DFT results

Within r2SCAN+rVV10, the reaction Zn(C2H5)2(g) → ZnC2H5* + C2H5* (dissociative adsorption; ZnC2H5 goes to the Sb atom and C2H5 to the Ga atom) at two bonded surface atoms (bare Ga and bare Sb) on bare GaSb(110) surface (surface cell area 1.58 nm²) is found to have a Bader charge of the reacting Sb atom at the transition state of -0.47 e, a Bader charge of the reacting Ga atom at the transition state of 0.48 e, a Bader charge of the reacting Zn atom at the transition state of 0.74 e and a Bader charge of the reacting C atom at the transition state of -0.44 e.